DFT results

Within VASP (PBEsol, Makov-Payne), threefold vacancy beside Si in polar HfO2 at Δμ(O) = −2 eV is found to have a thermal trap depth of the first electron of 1.32 eV, an optical ionisation energy of the first captured electron of 2.65 eV, a U parameter of the defect centre of -0.492 eV and a binding energy of 1.06 eV.